Simulation summary

Cu2Mn4NPd2 (space group I4/mmm), (100)-oriented surface by DFT (r2SCAN) -> surface energy γ 1.5 J m-2
N2VZn (space group Pna21), (120)-oriented surface by DFT (r2SCAN) -> surface energy γ 1.3 J m-2
GeMn (space group P4/mmm), (112)-oriented surface by DFT (r2SCAN) -> surface energy γ 0.8 J m-2
Cd7Cr22S40 (space group C2), (001) surface by DFT (r2SCAN) -> surface energy γ 0.8 J m-2